DFT results

Ba2CuO4 [I4/mmm] by DFT-r2SCAN -> net spin moment 0.0 μB/atom
CaNi₅O₁₀ [C2/m, no. 12] by DFT-r2SCAN -> shear modulus μ 51 GPa, Young modulus 129 GPa
ZnSb₂ [I4₁22, no. 98] by r2SCAN+rVV10 -> mass density 6.27 g/cm3, energy relative to competing phases 77 meV per atom, cohesion energy 2.40 eV atom⁻¹, total density of states (TDOS) at E_F 0.02 per eV per atom
ZnBe₄Te₅ [I-4m2, no. 119] by DFT-HSE06 -> calculated E_g 2.6 eV